Compound & Symmetry & Functional & Result \\
\hline
NiO$_{6}$TiTl$_{2}$ & #12 & r2SCAN+U shifted to the HSE06 gap & long-wavelength index of refraction 2.50; high-frequency dielectric constant ε$_{∞}$ 6.25; real refractive index (589 nm) 2.75; optical anisotropy Δn in the long-wavelength limit 0.188; birefringence Δn at 589 nm 0.203; direct-transition absorption onset at α = 1 × 10⁴ cm⁻¹ 2.24 eV \\
C$_{22}$H$_{20}$N$_{2}$O$_{3}$ & #1 & r2SCAN+rVV10 & elastic tensor component C$_{11}$ 14.0 GPa; elastic tensor component C$_{12}$ 10.6 GPa; elastic tensor component C$_{13}$ 9.6 GPa; elastic tensor component C$_{22}$ 20.6 GPa; elastic tensor component C$_{23}$ 9.6 GPa; elastic tensor component C$_{33}$ 17.3 GPa \\
CuHf$_{3}$Pd$_{2}$Zn$_{3}$ & #189 & DFT (r2SCAN) & resistivity–mean free path product along the worst axis 28.6 ×10⁻¹⁶ Ω m² \\
Ca2(SO3)(SO4) & P-1 & r2SCAN with spin–orbit coupling & r2SCAN E$_{g}$ w/ SOC 5.21 eV \\
In2Cr3O8 & C2/m & r2SCAN+U & elastic tensor component C$_{44}$ 81.3 GPa; elastic tensor component C$_{55}$ 63.8 GPa; elastic tensor component C$_{66}$ 39.5 GPa; elastic tensor component C$_{15}$ 16.4 GPa; elastic tensor component C$_{25}$ -0.5 GPa; elastic tensor component C$_{35}$ -23.9 GPa \\
Cl$_{8}$Pb$_{2}$Pu & #12 & r2SCAN+rVV10 & E$_{VBM}$ − E$_{VBM}$(opposite spin) 0.33 eV; E$_{CBM}$(opposite spin) − E$_{CBM}$ 1.04 eV \\
Ba$_{7}$BiSe$_{5}$ & #63 & r2SCAN+rVV10 & spontaneous magnetization 0.023 T; degree of spin polarisation at the Fermi energy 45 % \\
CdCl$_{4}$K$_{2}$ & #55 & r2SCAN with spin–orbit coupling & valence-band spin-splitting energy 0.00 meV; valence-band spin-splitting constant 0.00 eV Å; CB spin splitting 0.00 meV; SOC-induced spin-splitting parameter α (conduction band) 0.00 eV Å \\
Ga$_{4}$LaPt & #63 & DFT (r2SCAN) & calculated electronic band gap 0.00 eV \\
Al$_{2}$CoSc$_{8}$ & #71 & DFT (r2SCAN) & spontaneous magnetization 0.16 T; degree of spin polarisation at the Fermi energy 10 % \\
BaF$_{6}$Hg & #166 & DFT (r2SCAN) & conduction-band density-of-states effective mass 14 m₀; conduction-band effective DOS at 300 K 1.4e+21 cm^-3; splitting between the lowest CB and the next like-spin CB 0.00 eV; hole effective mass 4.7 m₀; m*$_{DOS}$,h 18 m₀; effective density of states in the valence band at 300 K 2e+21 cm^-3 \\
Al$_{2}$Au$_{8}$Bi & #12 & DFT (r2SCAN) & avg. Bader charge (Au) -0.58 e; avg. Bader charge (Al) 2.00 e; avg. Bader charge (Bi) 0.62 e \\
Eu$_{2}$In$_{4}$NiRh & #38 & DFT (r2SCAN) & ⟨V$_{Bader}$⟩(Eu) 20.6 Å³; ⟨V$_{Bader}$⟩(Ni) 18.2 Å³; ⟨V$_{Bader}$⟩(Rh) 23.1 Å³; ⟨V$_{Bader}$⟩(In) 24.3 Å³ \\
CoNi$_{2}$ & #15 & DFT (r2SCAN) & calculated electronic band gap 0.00 eV \\
AgCl$_{4}$LiMg & #74 & r2SCAN with spin–orbit coupling & valence-band spin-splitting energy 0.00 meV; valence-band spin-splitting constant 0.00 eV Å; CB spin splitting 0.00 meV; SOC-induced spin-splitting parameter α (conduction band) 0.00 eV Å \\
BiCrO3 & R-3c & r2SCAN+U & number of electrons in occupied 6s states per Bi atom 1.8; bismuth 6s band centre (filled states only, valence band top at zero) -9.19 eV; number of electrons in occupied 6p states per Bi atom 1.3; bismuth 6p band centre (filled states only, valence band top at zero) -4.54 eV; number of electrons in occupied 3d states per Cr atom 4.1; chromium 3d band centre (filled states only, valence band top at zero) -2.48 eV \\
NiZnZr$_{2}$ & #123 & DFT (r2SCAN) & number of electrons in occupied 4d states per Zr atom 3.3; normalized first moment of the occupied Zr 4d projected density of states about E$_{F}$ -2.05 eV; number of electrons in occupied 3d states per Ni atom 8.8; normalized first moment of the occupied Ni 3d projected density of states about E$_{F}$ -2.29 eV; number of electrons in occupied 3d states per Zn atom 9.9; normalized first moment of the occupied Zn 3d projected density of states about E$_{F}$ -7.38 eV \\
Ir$_{3}$Rh$_{2}$Sr & #191 & DFT (r2SCAN) & elastic tensor component C$_{11}$ 296 GPa; elastic tensor component C$_{12}$ 130 GPa; elastic tensor component C$_{13}$ 148 GPa; elastic tensor component C$_{33}$ 398 GPa; elastic tensor component C$_{44}$ 80.4 GPa \\
Na$_{2}$O$_{6}$Si$_{2}$Zn & #15 & r2SCAN shifted to the HSE06 gap & long-wavelength index of refraction 1.55; high-frequency dielectric constant ε$_{∞}$ 2.39; real refractive index (589 nm) 1.56; optical anisotropy Δn in the long-wavelength limit 0.022; birefringence Δn at 589 nm 0.022; Abbe number 63 \\
NiPt$_{2}$Sn$_{4}$ & #166 & DFT (r2SCAN) & electronic DOS at the Fermi energy 0.32 per eV per atom \\
AuScSi & #11 & DFT (r2SCAN) & DOS at E$_{F}$ with SOC 0.14 per eV per atom \\
CDyRu$_{2}$Si & #63 & DFT (r2SCAN) & Drude plasma energy ħΩ_p 3.40 eV; root mean square (RMS) electron velocity on the Fermi surface 3.90 ×10⁵ m/s; ρλ 17.6 ×10⁻¹⁶ Ω m²; minimum plasma energy ħω_p 2.81 eV; largest principal plasma frequency 3.91 eV; resistivity × MFP along the best axis 13.5 ×10⁻¹⁶ Ω m² \\
GeMn$_{4}$Ni$_{15}$ & #123 & DFT (r2SCAN) & distance between the nearest nickel and germanium atoms 2.49 angstrom; shortest Ni–Ni bond length 2.49 angstrom; distance between the nearest manganese and nickel atoms 2.50 angstrom \\
Mg2AgZn3 & Fmmm & DFT (r2SCAN) & ⟨ε$_{2}$^inter⟩ (800–2500 nm) 48 \\